{"compound": "CH3OH* + O* → CH3O* + OH* on Ru(0001) (11.8 O/nm² precoverage)", "system": "1.02 nm² cell", "method": "harmonic transition-state theory on optB88-vdW//rev-vdW-DF2", "remark": "the same calculation in rev-vdW-DF2 missed its lab check on clean surfaces' barriers", "lg(kf/s⁻¹) at 200 °C, site-normalised, unit coverages": 8.0, "lg(kf/s⁻¹) at 300 °C, site-normalised, unit coverages": 8.7, "lg(kf/s⁻¹) at 400 °C, site-normalised, unit coverages": 9.3, "log10(k_rev/s⁻¹) at 300 °C, per site at unit coverages": 8.7}